Computed values

compound & system & functional & remark & log10 of the rate constant of crossing the barrier in s⁻¹ (from the adsorbed state, 800 °C) & log10 of the rate constant of crossing the barrier in s⁻¹ (from the adsorbed state, 1000 °C) \\
\hline
otherwise H-covered Si(001)-2×1 with rebonded SB steps & reaction PH3(g) → PH2* + H* (dissociative adsorption) at the two atoms of the upper terrace's last dimer (bare Si and bare Si), 4.73 nm² cell & transition-state theory on RPBE//r²SCAN+rVV10 & r2SCAN+rVV10 missed its lab check on barriers & 10.5 & 10.8 \\